{"compound": "hexagonal BaPd6Sb4", "space_group": "P-6m2", "system": "substitutional bismuth impurity at the antimony site (9-fold site), 1 in 12", "method": "PET-OMAD-S (machine-learned potential)", "substitution energy [eV]": 0.67}
{"compound": "kesterite CZTSe", "system": "substitutional tellurium impurity at the copper site (site 1 of 2), 1 in 8", "method": "vdW-DF3-opt1", "remark": "doubtful: it includes the strain energy of another functional's geometry", "substitution energy [eV]": 2.05}
{"compound": "hexagonal Hf5In3", "space_group": "P63/mcm", "system": "substitutional tantalum impurity at the hafnium site (8-fold site), 1 in 20", "method": "DFT-HSE06", "remark": "doubtful: it includes the strain energy of another functional's geometry", "substitution energy [eV]": 0.23}
{"compound": "chalcopyrite-type zinc germanium phosphide", "system": "substitutional molybdenum impurity at the zinc site, 1 in 8", "method": "MACE-MPA-0 (machine-learned potential)", "substitution energy [eV]": 1.60}